First-principles data

We ran r2SCAN+rVV10 on Tl3TaSe4 in I-43m and found that its compression modulus is 26 GPa.